compound, space group, system, functional, remark, result
Zn8SeTe7, Pmm2, sheared by +1.2% between the [100] and [001] axes, DFT (PBEsol), -, photon energy at which the absorption coefficient reaches 10 μm⁻¹ 2.406 eV; reflectance R at λ = 589 nm 31.41 %; 589 nm refractive index 3.531; 193 nm refractive index 1.447
LiZr4TiGe4, P4/m, -, revTPSS, -, density of states N(E) averaged over approximately EF ± 0.2 eV 0.497 states/eV per atom
Ni4Mo3WO16, C2, -, BEEF-vdW, -, net spin moment 0.33 μ_B/atom
Fe2AsI, R3m, -, rev-vdW-DF2, "doubtful: the run may have ended in a false, metastable or unconverged electronic or spin state", net spin moment 1.11 μ_B/atom
C3H3N7O3, P-1, -, rVV10, -, E_form 0.02 eV atom⁻¹
CsRbCu2F6, I422, P = 4 GPa, DFT (r2SCAN), -, mass density 5.482 g/cc; volumetric strain -9.091 %
GaAl4As5, I-4m2, -, GFN1-xTB (tight binding), without LO-TO splitting, maximum zone-center phonon frequency (no LO-TO splitting) 369 1/cm
Au5Ni4, C2/m, -, PET-OMat-S (machine-learned potential), without LO-TO splitting, maximum zone-center phonon frequency (no LO-TO splitting) 193 1/cm
HgZn3Se2Te2, R3m, -, DFT (r2SCAN), doubtful: the gap is so narrow that the bands may be crossed or inverted, "computed direct gap Eg,dir 0.030 eV"
V3C, Pnma, -, DFT (r2SCAN), -, mass density 6.263 g/cc; mean NN distance 2.129 angstrom; cell parameter a 5.468 angstrom; b-axis lattice constant 6.588 angstrom; lattice parameter c 4.853 angstrom; minimum V–neighbor distance d_min 2.092 angstrom
Al2LaSi2, P4/mmm, -, WC, doubtful, density of states N(E) averaged over approximately EF ± 0.2 eV 0.457 states/eV per atom
SrScAg2Ga2, P-3m1, +2.25% [0001] uniaxial strain, DFT (r2SCAN), -, mean transverse normal strain -0.241 %